Simulation summary

| Formula | System | Theory | Remark | Most negative segregation energy among the sites, from the most stable site in bulk Mo (negative = attractive) [eV] |
|---|---|---|---|---|
| W at the Σ13 (510)[001] symmetric tilt grain boundary in bcc Mo | 1.32 solute atoms per nm² | RPBE | the same calculation in r2SCAN missed its lab check; the solute's site lies off the boundary plane | 0.03 |